{"compound": "NbCoSn", "space_group": "F-43m", "method": "DFT-r2SCAN", "net moment [μB/atom]": 0.00}
{"compound": "Ba2GdMoO6", "space_group": "C2/m", "method": "r²SCAN+U", "net moment [μB/atom]": 0.00}
{"compound": "spinel ZnCo2O4", "method": "r²SCAN+U", "net moment [μB/atom]": 0.00}
{"compound": "NiAs-type NiTe", "space_group": "P63/mmc", "method": "DFT-r2SCAN", "remark": "the magnetic order is undecided", "net moment [μB/atom]": 0.00}